We ran HSE06 + spin-orbit coupling on the AlAsSb (Sb fraction 0.1875)–AlAsSb (Sb fraction 0.3125) heterointerface, strained to AlAs0.8125Sb0.1875 (110) and found that its electron barrier from the first layer into the second is 0.0363 eV, its hole barrier from the first layer into the second is -0.210 eV, its calculated first layer's gap is 1.65 eV and its calculated second layer's gap is 1.48 eV.